Computed values

[r2SCAN molecular dynamics] reconstruction of clean monoclinic HfO2(001) in which S was then put in place of O at 11.4 per nm², recoil ejection of HfS from the surface, kick along the outward normal to the group HfS as a whole with ligands that it shared with its neighbours, which has 2 Hf-O, 4 Hf-S and 2 S-Hf bonds to the surface and whose Hf lies 1.36 Å below the highest atom, 1.06 nm² cell at 0 K (remark: not checked against measurements): est. post-escape outward K.E. of HfS (recoil energy 19.54 eV) = 0.40 eV, est. post-escape outward K.E. of HfS (recoil energy 22.07 eV) = 3.86 eV